## monoclinic C₂As₄O₄Se₃ in #15
SevenNet-0+D3(BJ) (machine-learned potential) results
remark: without LO-TO splitting
top optical phonon: 1384 cm⁻¹

## monoclinic stannic oxide in #14
DFT-r2SCAN results
remark: without LO-TO splitting
top optical phonon: 830 cm⁻¹
experiment: SnO2 (rutile, P42/mnm): highest zone-centre phonon = 777 cm⁻¹ (single crystal, B2g mode)

## cubic Rb₃VTe₄ in #217
DFT-PBEsol results
remark: without LO-TO splitting
top optical phonon: 300 cm⁻¹

## cubic Li₂MoS₄ in #227
DFT-PBEsol results
remark: without LO-TO splitting
top optical phonon: 459 cm⁻¹

## BaZrTiO5 in C2/c
MACE-MPA-0 (machine-learned potential) results
remark: without LO-TO splitting
top optical phonon: 808 cm⁻¹

## rhombohedral B₆Sb in #166, constrained to the B₆As lattice
DFT-PBEsol results
remark: without LO-TO splitting
top optical phonon: 1129 cm⁻¹

## Rh6PdCu in C2/m
DFT-PBEsol results
remark: without LO-TO splitting
top optical phonon: 246 cm⁻¹

## hexagonal Ru₂MoCrN₄ in #187
SevenNet-l3i5 (machine-learned potential) results
remark: without LO-TO splitting
top optical phonon: 759 cm⁻¹